Mo [Im-3m, no. 229], Ti_Mo-B_i pair, supercell of 108 sites, pair distance 3.50 Å, 2 shared host neighbours, B with 6 neighbouring Mo / r2SCAN (remark: not checked against measurements; the interaction reaches far, so further shells and periodic images may matter) / pair binding energy (positive when binding is favorable) 0.072 eV
Ru [P63/mmc, no. 194], W_Ru-H_i pair, supercell of 96 sites, pair distance 3.57 Å, 2 shared host neighbours, H with 6 neighbouring Ru / PBEsol on rescaled r2SCAN geometries (remark: not checked against measurements) / pair binding energy (positive when binding is favorable) 0.018 eV
Al [Fm-3m], Mg-O pair (Mg on Al's site and interstitial O), 108-site supercell, 3.34 Å apart, sharing 2 host neighbours, O beside 4 Al / PBEsol on rescaled r2SCAN geometries (remark: not checked against measurements; may not be converged with the k-mesh) / pair binding energy (positive when binding is favorable) -0.016 eV